Compound  Space group  Case  Theory  Remark  Result
Ge3SSeTe  Cm  +2.4% uniaxial strain along [001]  PET-OMAD-S (machine-learned potential)  -  V/N 23 Å³ per atom
WMo3O12  Pm  +0.75% shear strain between [010] and [100]  rev-vdW-DF2  -  direction-averaged hole mass mh (harmonic mean) 1.818 m_e; strain energy Es 0.154 meV atom⁻¹; τ 0.517 GPa
Hf4SSe5Te2  Pm  -  PBE+D3(BJ)  -  theoretical density 7.717 g cm⁻³; mean nearest-neighbour (NN) spacing 2.674 angstrom; a 6.323 angstrom; lattice parameter b 3.655 angstrom; c lattice constant 13.00 angstrom; β angle of the conventional unit cell 90.05 degrees
rhombohedral ordered W₀.₇₅Mo₀.₂₅  R3̄m, rhombohedral  -  EAM (force field)  -  V/N 16 Å³ per atom
TaNbCo6  P4/mmm  +4.5% uniaxial strain along [001], other dimensions held  GGA-PBEsol  -  near-Fermi-level density of states (DOS, window half-width ≈ 0.2 eV) 1.131 states/eV per atom; tension-positive uniaxial stress 16.22 GPa
monoclinic ordered Sn₀.₅Ge₀.₅O₂  P2₁/c, monoclinic  +1% biaxial strain in the (001) plane  GGA-PBE  -  calculated lowest direct bandgap 1.008 eV
TiVO3  R-3  -  GGA-PBEsol  -  magnetic moment 0.0 μB per atom
trigonal C₂Ge₂PbSi₃  P3m1, trigonal  -  SCAN  -  near-Fermi-level density of states (DOS, window half-width ≈ 0.2 eV) 0.158 states/eV per atom
hexagonal ordered Hf₀.₅Zr₀.₅N  P6̄m2, hexagonal  +1.6% biaxial strain in the (0001) plane  LDA  -  V/N 12 Å³ per atom
cubic F₁₂NNi₃  Im3̄m, cubic  -  PBE+U  -  formation energy from the elements -1.3 eV per atom
trigonal Al₂C₂TaZr₃  P3m1, trigonal  +1.5% uniaxial strain along [0001], other dimensions held  GGA-PBE  -  near-Fermi-level density of states (DOS, window half-width ≈ 0.2 eV) 0.360 states/eV per atom; strain energy Es 2.566 meV atom⁻¹; tension-positive uniaxial stress 3.414 GPa
trigonal Bi₂Cu₂Zr  P3̄m1, trigonal  -  revPBE  -  near-Fermi-level density of states (DOS, window half-width ≈ 0.2 eV) 0.415 states/eV per atom
monoclinic Ag₃Pd₃Sn₂  Pm, monoclinic  -  MACE-MPA-0 (machine-learned potential)  doubtful: it relaxed to a cell whose proportions differ from the given one's by over 8%  bulk modulus B 96 GPa
rhombohedral AlGa₂In₂P₅  R3m, rhombohedral  -  GGA-PBEsol  -  V/N 22 Å³ per atom
cubic CuTa  Pm3̄m, cubic  started as CsCl type  r²SCAN  -  calculated bandgap 0.0 eV
rhombohedral CuI₄Na₃  R3̄m, rhombohedral  -  PET-MAD-S 1.6 (machine-learned potential)  -  V/N 30 Å³ per atom
cubic FTl  Fm3̄m, cubic  -  HSE06@PBE  -  calculated lowest direct bandgap 2.884 eV
Ge8SSe7  Cm  -  HSE06@PBE  -  calculated lowest direct bandgap 1.463 eV
B2 YZn  -  -  GGA-PBE  -  near-Fermi-level density of states (DOS, window half-width ≈ 0.2 eV) 1.124 states/eV per atom; average Fermi velocity 3.051 10⁵ m/s
Ir2NiSi6  Immm  -  MACE-MPA-0 (machine-learned potential)  -  bulk modulus B 174 GPa
Lu2GaAlS5O  Cm  -  r²SCAN  doubtful: it includes the strain energy of another functional's geometry  formation energy from the elements -1.8 eV per atom
tetragonal O₁₂ReW₃  P4/mmm, tetragonal  -  GGA-PBEsol  -  theoretical density 7.045 g cm⁻³; mean nearest-neighbour (NN) spacing 1.890 angstrom; a 7.597 angstrom; c lattice constant 3.797 angstrom; ⟨d⟩ from the Re site to its 6 NNs 1.884 angstrom
trigonal S₄SnTi  P3̄m1, trigonal  -  PBE+D3(BJ)  -  V/N 20 Å³ per atom
MgPbO3  R3c  -  PBE+U  -  electron effective mass 0.28 m_e